crystal; space group; system; theory; result
alpha′-Ag3In; Pm-3m; +1.2% uniaxial strain along [110]; SevenNet-l3i5 (machine-learned potential); "energy relative to the unstrained cell 0.182 meV/atom; uniaxial stress, positive in tension 0.251 GPa"
GaRuU; P-62m; +1.5% uniaxial deformation along [0001]; PET-OMat-S (machine-learned potential); "energy relative to the unstrained cell 1.578 meV/atom; uniaxial stress, positive in tension 1.891 GPa"
ordered Hf0.5Zr0.5Se1.75Te0.25; Cm; uniaxial ε_[001] = +2%, ε⊥ = 0; r²SCAN+D3(BJ); "energy relative to the unstrained cell 3.606 meV/atom; uniaxial stress, positive in tension 2.192 GPa"
HfTiGe2O8; I-4; +0.8% biaxial strain in the (001) plane; WC; "energy relative to the unstrained cell 1.896 meV/atom; mean in-plane stress, positive in tension 3.905 GPa"